[GGA-PBEsol] rock salt AlN with Sr on 8.33% of the cation sites and Si on 8.33% of the cation sites, stress-free, one quasi-random Al40Sr4Si4N48 cell (remark: not checked against measurements): lattice constant a = 4.174 Å
[DFT-LDA] rocksalt-structured AlN with 12.5% of its cation sites taken by Mg and 12.5% by Ge, fully relaxed, single Al36Mg6Ge6N48 SQS (remark: not checked against measurements): lattice constant a = 4.058 Å
[GGA-PBEsol] zinc-blende phase of GaN in which magnesium substitution for 18.8% of the cations is compensated by vacancies on 6.25% of the nitrogen sublattice, fully relaxed, single Ga39Mg9N45 SQS (remark: not checked against measurements): lattice constant a = 4.565 Å
[DFT-LDA] GaN with 33.3% cation-site Gd doping in the layered-hexagonal (h-BN-type) phase, layers held planar, film constrained in plane to the (0001) net of the wurtzite phase, equibiaxial strain +3%, alloy modeled by one Ga32Gd16N48 SQS (remark: not checked against measurements): lattice constant a = 3.474 Å, lattice constant c = 4.906 Å
[r2SCAN+rVV10] (Be, Si) co-doped layered hexagonal GaN with 8.33% Be and 8.33% Si on the cation sites, layers held flat, fully relaxed, single Ga40Be4Si4N48 SQS (remark: not checked against measurements): lattice constant a = 3.235 Å, lattice constant c = 4.705 Å
[r2SCAN+rVV10] sphalerite-type ZnO with Mn occupying 16.7% of the cation sublattice, fully relaxed, single Zn40Mn8O48 SQS (remark: not checked against measurements; an electronic state is unsure): lattice constant a = 4.568 Å
[r²SCAN] layered hexagonal (held flat) AlN with Ca on 16.7% of the cation sites and Sn on 16.7% of the cation sites, stress-free, one quasi-random Al32Ca8Sn8N48 cell (remark: not checked against measurements): lattice constant a = 3.471 Å, lattice constant c = 4.433 Å
[GGA-PBEsol] (Be, Si) co-doped layered hexagonal AlN with 4.17% Be and 4.17% Si on the cation sites, layers held flat, fully relaxed, single Al44Be2Si2N48 SQS (remark: not checked against measurements): lattice constant a = 3.276 Å, lattice constant c = 4.152 Å
[GGA-PBEsol] cubic zinc-blende AlN with 8.33% of the cations substituted by Sr and 8.33% by Ge, fully relaxed, single Al40Sr4Ge4N48 SQS (remark: not checked against measurements): lattice constant a = 4.472 Å
[r²SCAN] Ga-doped zinc-blende ZnO (12.5% of cation sites) with 6.25% compensating cation vacancies, fully relaxed, single Zn39Ga6O48 SQS: lattice constant a = 4.547 Å
[GGA-PBEsol] perovskite BaTiO3 with 1 Bi for Ba and 1 Sc for Ti in 8 formula units, one quasi-random cell, stress-free, space group R3m, pseudocubic axes a ≤ b ≤ c (remark: not checked against measurements): lattice constant a = 4.006 Å, lattice constant b = 4.006 Å, lattice constant c = 4.006 Å, volume per formula unit = 64.30 Å³, mean bond angle at the anions that join octahedra = 171.0 degrees, largest deviation of a cell angle from 90° = 0.3 degrees
[r²SCAN] planar-constrained layered-hexagonal AlN:P (P on 8.33% of anion sites), relaxed lattice, Al48P4N44 simulation cell (remark: not checked against measurements): lattice constant a = 3.337 Å, lattice constant c = 4.355 Å
[r2SCAN+rVV10] rock salt Al0.67Sc0.33N with C on 4.17% of the anion sites and O on 4.17% of the anion sites, stress-free, one quasi-random Al32Sc16C2N44O2 cell (remark: not checked against measurements): lattice constant a = 4.222 Å
[GGA-PBEsol] planar-constrained layered hexagonal phase of Al0.75Sc0.25N with 8.33% of the cations replaced by Ti and 8.33% of the anions by C, fully relaxed, single Al32Sc12Ti4C4N44 SQS (remark: not checked against measurements): lattice constant a = 3.423 Å, lattice constant c = 4.274 Å
[RPBE] TaAl3 (I4/mmm), D022 structure, under a constant hydrostatic pressure of 4 GPa: lattice constant a = 3.844 Å, lattice constant c = 8.523 Å
[GGA-PBEsol] layered hexagonal (held flat) AlN with Be on 8.33% of the cation sites and Sn on 8.33% of the cation sites, stress-free, one quasi-random Al40Be4Sn4N48 cell (remark: not checked against measurements): lattice constant a = 3.295 Å, lattice constant c = 4.280 Å